Simulation summary

* Cd4SeS3 (P-43m, no. 215): PBEsol+D3 enthalpy of mixing ΔH_mix from the F-43m end members CdS and CdSe 4.221 meV atom⁻¹
* Cd4Se3S (P-43m, no. 215): PBEsol+D3 enthalpy of mixing ΔH_mix from the F-43m end members CdS and CdSe 3.631 meV atom⁻¹